Calculated properties

formula; symmetry; system; theory; remark; result
YB3O6; Ibam; -; DFT-r2SCAN; -; "energy above hull (E_hull) 0.0 meV per atom; cohesive energy (E_coh) 6.94 eV atom⁻¹; ρ 3.69 g/cc"
PrAu2Si2; I4/mmm; -; DFT-r2SCAN; -; "slope of ω(P) for the highest-energy phonon 7.3 cm-1/GPa; −d ln ω_max/d ln V 2.04; minimum mode Grüneisen parameter γ_min (ω ≥ 50 cm-1) 1.76; B0 120 GPa"
wurtzite indium antimonide; -; -; r2SCAN+rVV10; -; "mean linear expansion coefficient α at 1000 K 5.4 ppm/°C; mean linear expansion coefficient α at 1300 K 5.4 ppm/°C"
LiCaAs (lithium calcium arsenide); Pnma, orthorhombic; -; DFT-r2SCAN; -; "NN Li–As separation 2.61 angstrom; NN Ca–As separation 2.99 angstrom"
Ca3MgSn2; Ibam; at 600 K; DFT-r2SCAN; -; "100 × F_cubic/F_harmonic at classical thermal displacements 27; percent 4-phonon contribution to τ⁻¹ of heat-carrying phonons 15; tunnelling contribution as a percentage of thermal conductivity 16"
Sr3Ca3TiS8; R-3m; -; r2SCAN+rVV10; -; "square root of the c-axis mean-square displacement (MSD) of S at 298 K 0.089 angstrom; rms displacement of S perpendicular to c at 298 K 0.090 angstrom"
La₂CrO₆ (lanthanum chromium oxide); C2/c, monoclinic; -; DFT-r2SCAN; -; "u_rms(O) along a at 298 K 0.113 angstrom; u_rms(O) along b at 298 K 0.114 angstrom; square root of the c-axis mean-square displacement (MSD) of O at 298 K 0.102 angstrom"
GeSi3O8; P3221; -; DFT-r2SCAN; -; "electron-phonon contribution to the band gap temperature coefficient at 300 K (fixed lattice) -1.01 meV/K; electron-phonon zero-point renormalization of the band gap (fixed lattice) -736 meV; vibrational correction to the static bandgap at 300 K without lattice expansion -919 meV"
La₂Ni₂O₅ (lanthanum nickel oxide); C2/c, monoclinic; at 300 K; r2SCAN+U; -; "phonon thermal conductivity 2.9 W/mK; isotopically pure lattice thermal conductivity 2.9 W/mK; phonon thermal conductivity for a grain size of 100 nm 2.3 W/mK; lattice heat diffusivity 1.1 mm²/s; isochoric volumetric heat capacity 2.67 MJ/(m³ K); heat-capacity-weighted phonon–phonon linewidth in per cent of frequency 3.8"
tetragonal bismuth titanate; -; electrons; HSE06 with spin–orbit coupling; -; "highest power factor normalised by the relaxation time at 300 K 4.7 ×10¹⁰ W/(m K² s); highest power factor normalised by the relaxation time at 600 K 13 ×10¹⁰ W/(m K² s); highest power factor normalised by the relaxation time at 900 K 23 ×10¹⁰ W/(m K² s)"
KCrSnS₄ (potassium chromium tin sulfide); Pm, monoclinic; at 600 K; DFT-r2SCAN; -; "phonon frequency below which 50% of the heat is carried for a grain size of 100 nm 65 cm-1; phonon frequency below which 90% of the heat is carried for a grain size of 100 nm 202 cm-1"
BeCu₂GeS₄; I4̄2m, tetragonal; -; DFT-r2SCAN; -; "mean linear expansion coefficient α at 100 K 3.8 ppm/°C; mean linear expansion coefficient α at 200 K 7.9 ppm/°C; mean linear expansion coefficient α at 300 K 9.6 ppm/°C; mean linear expansion coefficient α at 400 K 10.4 ppm/°C; mean linear expansion coefficient α at 500 K 10.8 ppm/°C; mean linear expansion coefficient α at 700 K 11.2 ppm/°C"
Li₄GeO₄ (lithium orthogermanate); Cmcm, orthorhombic; -; DFT-r2SCAN; -; "slope of ω(P) for the highest-energy phonon 6.4 cm-1/GPa; −d ln ω_max/d ln V 0.76; minimum mode Grüneisen parameter γ_min (ω ≥ 50 cm-1) -0.1; B0 91 GPa"
CuCoAlO₄ (copper cobalt aluminum oxide); P4₁22, tetragonal; -; r2SCAN+U; without LO-TO splitting; maximum zone-center phonon frequency (no LO-TO splitting) 707 cm-1
Ba₂NbF₈ (barium niobium fluoride); Cm, monoclinic; -; DFT-r2SCAN; -; "energy above hull (E_hull) 55 meV per atom; cohesive energy (E_coh) 5.39 eV atom⁻¹; ρ 5.08 g/cc"
Sc₂(SeO₃)₃ (scandium selenite); P6₃/m, hexagonal; -; DFT-r2SCAN; -; "centre of the most intense infrared absorption band 673 cm-1; absolute infrared intensity of the most intense band 3108 km/mol; sum of infrared (IR) band intensities 11890 km/mol; highest polar LO phonon frequency 945 cm-1"